{"compound": "amorphous InGaZnO4", "system": "O atom (bonded to 2 Ga and 1 Zn; 3.45 Å from the defect) at an O vacancy (charge +2; the missing O was bonded to 1 In and 2 Ga; nearest metals Ga at 1.9 Å, Ga at 2.2 Å, In at 2.3 Å, Zn at 2.8 Å and Zn at 2.9 Å)", "method": "r2SCAN meta-GGA", "remark": "not checked against measurements; a learned potential made the glass; without the cell's charged background, about 0.2 eV higher per unit of positive charge; with the core hole its sign may differ", "initial-state O 1s core-level binding energy shift relative to the O average in the defect-free film [eV]": 0.49, "ΔEB(O 1s, initial state) with respect to the same site in the defect-free cell [eV]": 0.28}